First-principles data

transition-state theory on optB88-vdW//r2SCAN+rVV10 (no better than guessing on published processes) gives the initial uptake of HfCl4 after the inhibitor aniline (100 Pa; a full layer wherever it stays) on bare Cu(100) versus amorphous SiO2 with 4.1 OH per nm² (precursor at 10 Pa) (remark: r2SCAN+rVV10 missed its lab check on sticking probabilities; first steps on ideal surfaces, not a film's selectivity; one patch of a glass that a learned potential made; the limits are for a further step that takes 1 s or no time; the slab has a lower form; this approach missed its lab check on selectivity; uptake on Cu(100) may be too high) a lower bound on the uptake rate on Cu(100) relative to that on SiO$_{2}$ at 150 °C, as log10 of -9.6, a lower bound on the uptake rate on Cu(100) relative to that on SiO$_{2}$ at 250 °C, as log10 of -7.8, a lower bound on the uptake rate on Cu(100) relative to that on SiO$_{2}$ at 350 °C, as log10 of -9.0, an upper bound of log_10(r_Cu(100)/r_SiO$_{2}$), r = uptake rate, at 150 °C of -6.8, an upper bound of log_10(r_Cu(100)/r_SiO$_{2}$), r = uptake rate, at 250 °C of 0.0 and an upper bound of log_10(r_Cu(100)/r_SiO$_{2}$), r = uptake rate, at 350 °C of 0.1.